Compound  Symmetry  System  Method  Remark  Result
SmCo3B2  P6/mmm  -3.6% axial strain in the [0001] direction  PBEsol+SOC  -  density of states within about 0.2 eV of the Fermi level 1.665 states/eV per atom; largest spin moment on one atom 5.243 μB; largest orbital moment on one atom, in size 2.188 μB
La$_{4}$AsSe$_{2}$S  Fmmm  -  SevenNet-l3i5 (machine-learned potential)  without LO-TO splitting  highest zone-center phonon 225 cm-1
Nb$_{5}$W$_{4}$Ta  P4/mmm  -  HSE06  -  lowest optical phonon at the zone centre (negative if imaginary) 23.96 cm⁻¹
TiV$_{2}$Mn  Fm-3m  -  LDA  -  lowest optical phonon at the zone centre (negative if imaginary) 243.6 cm⁻¹
PtCoNi  P3m1  -  SevenNet-0 (machine-learned potential)  -  elastic constant C11 342.8 GPa; elastic constant C12 195.3 GPa; elastic constant C13 92.10 GPa; elastic constant C33 256.7 GPa; elastic constant C44 -189.2 GPa
AgInSeTe  R3m  +1.2% equibiaxial strain in (0001)  PBEsol  -  calculated band gap 0.00 eV
Ca$_{2}$WO$_{4}$  I4/mmm  -  PBEsol  -  formation energy -2.55 eV/atom
Sc$_{4}$FePd  P4/mmm  -  PBEsol  -  density of states within about 0.2 eV of the Fermi level 0.866 states/eV per atom
CsFeI3  P63/mmc  spins ferromagnetic  r2SCAN  doubtful: the run may have ended in a false, metastable or unconverged electronic or spin state  formation energy -1.07 eV/atom
RbMgBiCl$_{6}$  P312  at p = 3 GPa  r2SCAN0  -  calculated band gap 5.94 eV
double perovskite LiLa$_{2}$NbO$_{6}$  -  ε = +1% along [001], all other strain components zero  HSE06  -  calculated band gap 5.12 eV
ScTe4  P4/mcc  -  rSCAN  doubtful: it includes the strain energy of another functional's geometry  formation energy -0.65 eV/atom
As$_{2}$S$_{2}$Se  R-3m  +0.75% equibiaxial strain in (0001)  r2SCAN+D3(BJ)  -  volume 21.3 Å³/atom
CoPt2PdSi4  Pm  -  BLYP  -  density of states within about 0.2 eV of the Fermi level 0.277 states/eV per atom
MgAlInPbO$_{6}$  R3  -  r2SCAN+rVV10  -  calculated band gap 1.78 eV
V$_{4}$Pd$_{5}$Pt$_{3}$  C2  +3% equibiaxial strain in (001)  r2SCAN  -  volume 14.6 Å³/atom